Computed values

We ran HSE06 on r2SCAN geometries on an In atom (bonded to 6 O; to 5 O without the defect; 3.64 Å from the defect) at interstitial H (charge +1; as a hydroxyl; nearest metals Zn at 2.3 Å, Zn at 2.3 Å, Zn at 2.5 Å, In at 2.6 Å and Ga at 2.9 Å) in a-InGaZnO₄ (remark: such values missed their lab check, which had only other elements; a learned potential made the glass) and found that its quadrupole coupling C_Q of ¹¹⁵In is 438 MHz.